r2SCAN+rVV10 predicts that the removal of one surface atom as AlH(g) on initially clean Al(110) after adsorption of 4.4 H atoms per nm² (surface unit cell of 0.90 nm²) (remark: not checked against measurements; a rebuilt layer, which a real surface needn't reach; an upper bound) has a ΔE_rem (minimum over sites found, any ligands supplied by the surface) of 3.47 eV.

RPBE//r2SCAN+rVV10 gives the removal of one surface atom as CuF(g) on initially clean Cu(110) after adsorption of 22.3 F atoms per nm² (surface unit cell of 0.72 nm²) (remark: not checked against measurements; a rebuilt layer, which a real surface needn't reach; an upper bound) a ΔE_rem (minimum over sites found, any ligands supplied by the surface) of 1.34 eV.

rev-vdW-DF2//r2SCAN+rVV10 predicts that the removal of one surface atom as AlF3(g) on F-modified α-Al2O3(0001) with 15.3 nm⁻² bridge-bonded F, after 2:1 F-for-O substitution of 1.5 O nm⁻² (surface unit cell of 1.37 nm²) (remark: not checked against measurements; a rebuilt layer, which a real surface needn't reach; an upper bound) has a ΔE_rem (minimum over sites found, any ligands supplied by the surface) of 2.82 eV.

r2SCAN+rVV10 gives the removal of one surface atom as SiBr(g) on HBr-adsorbed Si(100) (θ = 0.8 HBr/nm², clean starting surface: p(2×2), buckled dimers) (surface unit cell of 1.18 nm²) (remark: not checked against measurements; an upper bound) a ΔE_rem (minimum over sites found, any ligands supplied by the surface) of 6.26 eV.

rev-vdW-DF2//r2SCAN+rVV10 gives the removal of one surface atom as H2O(g) on InGaZnO4 (amorphous, initially bare) after HF adsorption to a surface coverage of 1.7 per square nanometer (surface unit cell of 1.16 nm²) (remark: not checked against measurements; a rebuilt layer, which a real surface needn't reach; an upper bound; one patch of a glass that a learned potential made) a ΔE_rem (minimum over sites found, any ligands supplied by the surface) of 2.48 eV.

RPBE//r2SCAN+rVV10 predicts that the removal of one surface atom as ZnF2(g) on fluorinated wz-ZnO(0001) (5.6 μ-F/nm²) + 1.8 adsorbed HF/nm² (surface unit cell of 1.08 nm²) (remark: not checked against measurements; a rebuilt layer, which a real surface needn't reach; an upper bound; the polar slab has an unscreened field) has a ΔE_rem (minimum over sites found, any ligands supplied by the surface) of 2.37 eV.

RPBE//r2SCAN+rVV10 gives the removal of one surface atom as GeF(g) on initially bare Ge(100), with buckled dimers (p(2×2)), after adsorbing 6.3 F per nm² (1.28 nm² cell) (remark: not checked against measurements; an upper bound) a ΔE_rem (minimum over sites found, any ligands supplied by the surface) of 3.06 eV.

RPBE//r2SCAN+rVV10 predicts that the removal of one surface atom as TiCl4(g) on initially clean rutile TiO2(110) with 5.2 O atoms per nm² each replaced by 2 Cl atoms (surface unit cell of 1.15 nm²) (remark: not checked against measurements; a rebuilt layer, which a real surface needn't reach; an upper bound; sensitive to the slab's thickness) has a ΔE_rem (minimum over sites found, any ligands supplied by the surface) of -0.65 eV.

rev-vdW-DF2//r2SCAN+rVV10 predicts that the removal of one surface atom as Ru(g) on RuAl(110) + 1.0 O/nm² (adsorbed on the bare surface) (surface unit cell of 1.00 nm²) (remark: not checked against measurements; an upper bound; r2SCAN+rVV10's magnetism here may be an artefact) has a ΔE_rem (minimum over sites found, any ligands supplied by the surface) of 7.87 eV.

HSE06//r2SCAN+rVV10 gives the removal of one surface atom as SiCl(g) on Cl-terminated Si0.5Ge0.5(100)-(2×1) surface with one Cl per dimer atom (surface unit cell of 1.23 nm²) (remark: not checked against measurements; an upper bound; one random arrangement of the alloy) a ΔE_rem (minimum over sites found, any ligands supplied by the surface) of 5.25 eV.

rev-vdW-DF2//r2SCAN+rVV10 predicts that the removal of one surface atom as NH3(g) on β-Si3N4(0001) with 6.0 NH2 and 6.0 NH per nm², after adsorbing 0.7 HCl per nm² (surface unit cell of 1.50 nm²) (remark: not checked against measurements; an upper bound) has a ΔE_rem (minimum over sites found, any ligands supplied by the surface) of 0.57 eV.

r2SCAN+rVV10 predicts that the removal of one surface atom as SiCl4(g) on α-cristobalite SiO2(101) with 4.9 single silanols per nm², after replacing 4.9 OH per nm² by Cl (1.63 nm² cell) (remark: not checked against measurements; an upper bound) has a ΔE_rem (minimum over sites found, any ligands supplied by the surface) of 13.31 eV.

RPBE//r2SCAN+rVV10 predicts that the removal of one surface atom as H2O(g) on initially uncovered monoclinic-phase ZrO2 (-111) facet following adsorption of 10.5 HF per square nanometre (surface unit cell of 1.33 nm²) (remark: not checked against measurements; a rebuilt layer, which a real surface needn't reach; an upper bound) has a ΔE_rem (minimum over sites found, any ligands supplied by the surface) of 0.56 eV.

r2SCAN+rVV10 predicts that the removal of one surface atom as IrBr3(g) on initially clean Ir(111) after adsorption of 7.9 Br atoms per nm² (surface unit cell of 0.76 nm²) (remark: not checked against measurements; an upper bound) has a ΔE_rem (minimum over sites found, any ligands supplied by the surface) of 6.66 eV.

HSE06//r2SCAN+rVV10 predicts that the removal of one surface atom as GaF3(g) on GaN(10-10) + 6.1 F/nm² (adsorbed on the bare surface) (surface unit cell of 0.99 nm²) (remark: not checked against measurements; a rebuilt layer, which a real surface needn't reach; an upper bound) has a ΔE_rem (minimum over sites found, any ligands supplied by the surface) of 3.27 eV.

RPBE//r2SCAN+rVV10 gives the removal of one surface atom as Ru(g) on initially clean Ru(0001) after adsorption of 4.0 H atoms per nm² (surface unit cell of 0.76 nm²) (remark: not checked against measurements; an upper bound) a ΔE_rem (minimum over sites found, any ligands supplied by the surface) of 7.50 eV.